Calculated properties

Compound & Symmetry & System & Method & Result & measured \\
\hline
NiRbAsO4 & R-3 & - & PBE+U & lattice constant a 5.094 angstrom; lattice constant c 29.98 angstrom & - \\
MnSrF5 & P212121 & - & PBE+U & lattice constant a 5.298 angstrom; b-axis length 5.609 angstrom; lattice constant c 14.37 angstrom & - \\
Ni2BaAs2 & C2/m & (001) in-plane biaxial strain of -1.2% & DFT-PBEsol & lattice constant a 11.95 angstrom; b-axis length 4.063 angstrom; lattice constant c 4.177 angstrom; mass per unit volume 7.009 g/cm^3; average nearest-neighbour interatomic distance 2.525 angstrom; minimum first-shell coordination distance d_min of Ba 3.347 angstrom & - \\
SnMgGe2Sb4 & Cm & - & DFT (r2SCAN) & lattice constant a 11.53 angstrom; b-axis length 6.236 angstrom; lattice constant c 8.179 angstrom; mass per unit volume 6.049 g/cm^3; average nearest-neighbour interatomic distance 2.859 angstrom; β (conventional cell) 133.6 degrees & - \\
Cu2SrAs2 & P-3m1 & (0001) in-plane biaxial strain of -1.2% & DFT (r2SCAN) & lattice constant a 4.005 angstrom; lattice constant c 7.333 angstrom; mass per unit volume 5.942 g/cm^3; average nearest-neighbour interatomic distance 2.537 angstrom; minimum first-shell coordination distance d_min of Cu 2.393 angstrom; longest Cu–X distance (X = first-shell neighbor) 2.438 angstrom & - \\
Ru2SrBaO6 & P4/mmm & - & DFT-PBE & lattice constant a 4.010 angstrom; lattice constant c 8.012 angstrom; mass per unit volume 6.741 g/cm^3; average nearest-neighbour interatomic distance 2.160 angstrom; minimum first-shell coordination distance d_min of Sr 2.778 angstrom; longest Sr–X distance (X = first-shell neighbor) 2.836 angstrom & - \\
α-tin monoxide & - & - & PBE+D3(BJ) & lattice constant a 3.838 angstrom; lattice constant c 4.746 angstrom; mass per unit volume 6.400 g/cm^3; average nearest-neighbour interatomic distance 2.243 angstrom; minimum first-shell coordination distance d_min of O 2.243 angstrom; longest O–X distance (X = first-shell neighbor) 2.243 angstrom & a = 3.81 Å (tP4), density = 6.45 g/cm³ (tetragonal, 298 K) \\
PdPtCoFe9 & Pm & under uniaxial strain of +1.6% in the [001] direction & DFT-PBEsol & lattice constant a 4.999 angstrom; b-axis length 3.987 angstrom; lattice constant c 7.259 angstrom; mass per unit volume 9.924 g/cm^3; average nearest-neighbour interatomic distance 2.458 angstrom; minimum first-shell coordination distance d_min of Pd 2.470 angstrom & - \\
Mn3Zr2Ge & Ama2 & - & DFT-PBE & lattice constant a 8.232 angstrom; b-axis length 8.781 angstrom; lattice constant c 5.000 angstrom & - \\
Ga3InSe3S & P3m1 & under an applied pressure of 6 GPa & r²SCAN+D3(BJ) & lattice constant a 3.662 angstrom; lattice constant c 15.08 angstrom; mass per unit volume 5.621 g/cm^3; average nearest-neighbour interatomic distance 2.419 angstrom; longest In–X distance (X = first-shell neighbor) 2.552 angstrom; volume strain εV -12.07 % & - \\
Ti3CaBa2O9 & P4/mmm & (001) in-plane biaxial strain of +0.5% & DFT-PBE & lattice constant a 4.001 angstrom; lattice constant c 11.89 angstrom; mass per unit volume 5.253 g/cm^3; average nearest-neighbour interatomic distance 2.141 angstrom; minimum first-shell coordination distance d_min of Ba 2.829 angstrom; longest Ba–X distance (X = first-shell neighbor) 2.878 angstrom & - \\
Y2GeSnO7 & Cm & (010) in-plane biaxial strain of -1.5% & DFT-PBE & lattice constant a 6.812 angstrom; b-axis length 9.601 angstrom; lattice constant c 5.198 angstrom; mass per unit volume 4.796 g/cm^3; average nearest-neighbour interatomic distance 1.920 angstrom; minimum first-shell coordination distance d_min of Ge 1.744 angstrom & - \\